{"formula": "S on a Si site at the Si-terminated NiSi₂(111)/N-terminated TiN(111) coincidence interface", "case": "substituting for Si 1.5 Å from the interface plane, one solute atom per 0.88 nm², matched at 7:12 surface cells, rotated by 10.9°, TiN strained by -2.8% and -2.8%", "xc": "r2SCAN meta-GGA", "remark": "not checked against measurements; an idealized interface, with no sites tried inside the TiN", "segregation energy from a substitutional site in bulk NiSi2 (negative if bound) [eV]": -0.67}
{"formula": "Sb_Si substitutional defect at the coincidence interface formed by the Si-terminated (111) surfaces of NiSi₂ and zinc-blende SiC", "case": "substituting for Si 2.5 Å from the interface plane, one solute atom per 1.13 nm², matched at 9:13 surface cells, rotated by 13.9°, SiC strained by 2.9% and 2.9%", "xc": "r2SCAN meta-GGA", "remark": "not checked against measurements; an idealized interface, with no sites tried inside the SiC", "segregation energy from a substitutional site in bulk NiSi2 (negative if bound) [eV]": -0.19}
{"formula": "B replacing Si at the NiSi₂(111)/α-quartz SiO₂(0001) coincidence interface (Si-terminated NiSi₂, O-terminated SiO₂)", "case": "substituting for Si 0.2 Å from the interface plane, towards the SiO2, one solute atom per 0.88 nm², matched at 7:4 surface cells, rotated by 19.1°, SiO2 strained by 2.4% and 2.4%", "xc": "r2SCAN meta-GGA", "remark": "not checked against measurements; an idealized interface, with no sites tried inside the SiO2; the partner has distorted", "segregation energy from a substitutional site in bulk NiSi2 (negative if bound) [eV]": -0.81}
{"formula": "substitutional As on the Si site at the Si-terminated NiSi₂(111)/Ta-terminated WC-type TaN(0001) coincidence interface", "case": "one solute atom per 0.88 nm², with TaN strained -1% and -1% to fit a 7:12 surface-cell match at 10.9° rotation", "xc": "RPBE", "remark": "not checked against measurements; an idealized interface, with no sites tried inside the TaN", "segregation energy from a substitutional site in bulk NiSi2 (negative if bound) (most stable site) [eV]": -0.29}